r2SCAN+rVV10 predicts that the band of the symmetric C-H stretch of CH3 bonded to O (2 modes per cell) at the reacting site after the step O-Hf(OMe)3* → O-HfH(OMe)2* + H2C=O (earlier: Hf(OMe)4 monomer binds at O-H and loses OMe as MeOH) on SiO2(101) (α-cristobalite, 4.9 single silanols/nm²) (A_cell = 1.6 nm²) (remark: the product may have lower forms) has a mean length of the bonds involved in the stretch of 1.094 angstrom and a longitudinal Cartesian force constant between the bonded atoms of 29.4 eV/Å².
HSE06 gives O-vacancy-assisted migration of O-site S in magnesia (path: the lowest for long-range travel, charge 0) (remark: a rival form or path lies close; not checked against measurements) a lowest principal component of the activation elastic dipole tensor, transition state minus the orientation average of the ground state (positive if the crystal expands) of 0.1 eV, an intermediate principal value of the saddle-point elastic dipole tensor relative to the orientation-averaged ground state (positive = expansive) of 4.2 eV and a largest principal value of the saddle-point elastic dipole tensor relative to the orientationally averaged ground-state dipole tensor (positive for lattice expansion) of 21.9 eV.
r²SCAN gives an O atom (bonded to 1 In and 3 Zn; 3.82 Å from the defect) at interstitial H (charge +1; as a hydroxyl; nearest metals Zn at 2.4 Å, In at 2.5 Å, In at 2.6 Å, In at 2.7 Å and In at 3.0 Å) in non-crystalline In–Ga–Zn oxide with [In]:[Ga]:[Zn] = 5:1:6 (remark: not checked against measurements; a learned potential made the glass; the structure isn't a minimum in HSE06; without the cell's charged background, about 0.2 eV higher per unit of positive charge; with the core hole its sign may differ) an initial-state oxygen 1s core-electron binding energy minus its mean value in the film without defects of 0.55 eV and a defect-induced initial-state shift in the O 1s binding energy of the same atom of 0.12 eV.
r²SCAN gives zinc(II) oxide [P63mc, No. 186] (hexagonal wurtzite, hydrostatic pressure held at 8 GPa, shear in the (0001)[1-100] system, other stresses kept at their hydrostatic values, stress and strain zeroed after pressurization) a minimum phonon frequency over q-points commensurate with a small supercell at a shear strain of 28% (excluding acoustic modes at Γ, imaginary given as negative) of 1.42 THz.